First-principles data

r²SCAN on HSE06 geometries predicts that C on Al's site next to Mg on Al's site in alpha-Al2O3 (R-3c) (charge +2, spin 1, about C1 symmetry, nucleus: O with 3 Al at 1.86 to 2.06 Å, 2.75 Å from the atom with the most spin) has a quadrupole coupling eQVzz/h of ¹⁷O of -10.5 MHz and a net spin on the atom (in its Voronoi cell) of 0.669 electrons.
r²SCAN on HSE06 geometries predicts that Ca on Ga's site next to Ge on Ga's site in beta-Ga2O3 (C2/m) (charge +1, spin 1/2, on the Ga site with 4 O at a mean 1.84 Å and the Ga site with 6 O at a mean 2.00 Å, about C1 symmetry, nucleus: O with 3 Ga at 1.85 to 1.96 Å, 2.74 Å from the atom with the most spin) has a quadrupole coupling eQVzz/h of ¹⁷O of 6.34 MHz and a net spin on the atom (in its Voronoi cell) of 0.061 electrons.
DD-PBE0 on HSE06 geometries gives the Si_Hf-Hᵢ complex in ferroelectric orthorhombic hafnium oxide (charge 0, spin 1/2, about C1 symmetry, nucleus: O with 1 Si at 1.64 Å and 2 Hf at 2.19 to 2.21 Å, 1.64 Å from the atom with the most spin) (remark: this charge is never the stable one; the electron may be partly the host's own; the sign means little, as η is near 1) a quadrupole coupling eQVzz/h of ¹⁷O of -2.98 MHz.
HSE06 predicts that Mn on Hf's site in HfSiO4 (I41/amd) (charge +1, spin 2, about Cs symmetry, nucleus: O with 1 Si at 1.64 Å, 1 Mn at 1.89 Å and 1 Hf at 2.19 Å, 1.89 Å from the atom with the most spin, mean of 2 alike) (remark: the ground state is unsure; the sign means little, as η is near 1) has a quadrupole coupling eQVzz/h of ¹⁷O of 5.73 MHz and a field-gradient asymmetry η of 0.90.
PBEsol on HSE06 geometries gives Si on Hf's site next to a vacancy of O in HfZrO4 (Pc) (polar orthorhombic phase, Hf and Zr in alternate (001) planes, charge -1, spin 1/2, on the O site with 2 Hf and 1 Zr at a mean 2.11 Å, about C1 symmetry, nucleus: O with 2 Zr at 2.07 to 2.12 Å and 1 Hf at 2.13 Å, 2.77 Å from the atom with the most spin) (remark: the sign means little, as η is near 1) a quadrupole coupling eQVzz/h of ¹⁷O of -1.10 MHz.
DD-PBE0 on HSE06 geometries gives the Ca_Zr-Ta_Zr complex in monoclinic zirconia (charge -2, spin 1/2, about C1 symmetry, nucleus: O with 1 Zr at 1.98 Å, 1 Ta at 2.00 Å and 1 Ca at 2.35 Å, 2.0 Å from the atom with the most spin) (remark: the sign means little, as η is near 1) a quadrupole coupling eQVzz/h of ¹⁷O of -1.69 MHz.